Computed values

## Si (C2/m)
r2SCAN results
NN Si–Si separation: 2.32 angstrom

## InTl2P2S7 (C2/m)
r2SCAN+rVV10 results
closest P–S contact distance: 2.00 angstrom
closest In–S contact distance: 2.54 angstrom
closest Tl–S contact distance: 3.19 angstrom

## AlGaCo (Pnma)
r2SCAN results
closest Co–Al contact distance: 2.39 angstrom
closest Co–Ga contact distance: 2.39 angstrom

## In4Co2Zr4Mg (P2/m)
r2SCAN results
NN Co–Co separation: 2.58 angstrom
closest Zr–Co contact distance: 2.58 angstrom
closest Co–In contact distance: 2.80 angstrom
closest Mg–In contact distance: 2.87 angstrom

## C2H10CeCl3O3 (P-1)
r2SCAN+rVV10 results
closest H–O contact distance: 0.97 angstrom
closest H–C contact distance: 1.09 angstrom
closest H–Cl contact distance: 2.08 angstrom
closest Ce–O contact distance: 2.48 angstrom

## CdTe (I4/m)
r2SCAN+rVV10 results
closest Cd–Te contact distance: 2.77 angstrom

## VRu3Ir (P21/m)
r2SCAN results
closest V–Ru contact distance: 2.61 angstrom
NN Ru–Ru separation: 2.63 angstrom
closest Ru–Ir contact distance: 2.65 angstrom

## Ba3Sr3Zn4 (Amm2)
r2SCAN results
NN Zn–Zn separation: 2.50 angstrom
closest Sr–Zn contact distance: 3.37 angstrom
closest Ba–Zn contact distance: 3.60 angstrom

## Ti2ON2 (P1)
r2SCAN results
closest Ti–N contact distance: 1.93 angstrom
closest Ti–O contact distance: 1.95 angstrom

## NpPdCsSe3 (Cmcm)
r2SCAN+rVV10 results
closest Pd–Se contact distance: 2.52 angstrom
closest Np–Se contact distance: 2.81 angstrom
closest Cs–Se contact distance: 3.61 angstrom

## Ga2Hf2Mg (P4/mbm)
r2SCAN results
NN Ga–Ga separation: 2.46 angstrom
closest Hf–Ga contact distance: 2.74 angstrom
closest Mg–Ga contact distance: 2.76 angstrom

## FeBa3Sb2O9 (C2/m)
r2SCAN+U results
closest Sb–O contact distance: 1.94 angstrom
closest Fe–O contact distance: 2.06 angstrom
closest Ba–O contact distance: 2.86 angstrom